Computed values

When 2H delafossite copper aluminum oxide is calculated with r2SCAN meta-GGA, the ⟨q_Bader⟩(Cu) is 0.57 e, the ⟨q_Bader⟩(Al) is 2.59 e and the ⟨q_Bader⟩(O) is -1.58 e. We ran r2SCAN meta-GGA on calcium ruthenium trioxide (CaRuO₃) (P6₃22) and found that its ⟨q_Bader⟩(Ca) is 1.63 e, its ⟨q_Bader⟩(Ru) is 1.70 e and its ⟨q_Bader⟩(O) is -1.11 e. When PrBi₂O₄I (P4/mmm) is calculated with r2SCAN meta-GGA, the ⟨q_Bader⟩(Pr) is 2.26 e, the ⟨q_Bader⟩(Bi) is 1.83 e, the ⟨q_Bader⟩(O) is -1.32 e and the ⟨q_Bader⟩(I) is -0.65 e. We ran r2SCAN+rVV10 on LiAg₂AuBr₆ (P1) and found that its ⟨q_Bader⟩(Li) is 0.90 e, its ⟨q_Bader⟩(Ag) is 0.55 e, its ⟨q_Bader⟩(Au) is 0.54 e and its ⟨q_Bader⟩(Br) is -0.42 e. When Mn₁₁Fe(PO₄)₁₂ (Pm) is calculated with r2SCAN+U, the ⟨q_Bader⟩(Mn) is 1.94 e, the ⟨q_Bader⟩(Fe) is 2.03 e, the ⟨q_Bader⟩(P) is 3.88 e and the ⟨q_Bader⟩(O) is -1.46 e. We ran r2SCAN meta-GGA on Sr₂ZnSn₃ (Pmm2) and found that its ⟨q_Bader⟩(Sr) is 1.38 e, its ⟨q_Bader⟩(Zn) is -0.30 e and its ⟨q_Bader⟩(Sn) is -0.82 e. We ran r2SCAN meta-GGA on Zr₃Pd₃Zn₂Al (Amm2) and found that its ⟨q_Bader⟩(Zr) is 1.63 e, its ⟨q_Bader⟩(Pd) is -1.87 e, its ⟨q_Bader⟩(Zn) is -0.24 e and its ⟨q_Bader⟩(Al) is 1.19 e. We ran r2SCAN meta-GGA on NiGaAl (Pnma) and found that its ⟨q_Bader⟩(Ni) is -1.56 e, its ⟨q_Bader⟩(Ga) is -0.14 e and its ⟨q_Bader⟩(Al) is 1.70 e. We ran r2SCAN+rVV10 on Sr₆AsN₂I₃ (C2/m) and found that its ⟨q_Bader⟩(Sr) is 1.42 e, its ⟨q_Bader⟩(As) is -1.98 e, its ⟨q_Bader⟩(N) is -2.03 e and its ⟨q_Bader⟩(I) is -0.83 e. When C₆H₄CdNO₅P (P2₁/c) is calculated with r2SCAN+rVV10, the ⟨q_Bader⟩(N) is -1.32 e, the ⟨q_Bader⟩(H) is 0.25 e, the ⟨q_Bader⟩(Cd) is 1.42 e, the ⟨q_Bader⟩(C) is 0.37 e, the ⟨q_Bader⟩(P) is 3.71 e and the ⟨q_Bader⟩(O) is -1.40 e. We ran r2SCAN meta-GGA on Ca4AgAu5 (P4/mmm) and found that its ⟨q_Bader⟩(Ca) is 1.40 e, its ⟨q_Bader⟩(Ag) is 0.10 e and its ⟨q_Bader⟩(Au) is -1.14 e. We ran r2SCAN meta-GGA on Rb2CaNpO6 (Fm-3m) and found that its ⟨q_Bader⟩(Rb) is 0.86 e, its ⟨q_Bader⟩(Ca) is 1.62 e, its ⟨q_Bader⟩(Np) is 2.91 e and its ⟨q_Bader⟩(O) is -1.04 e.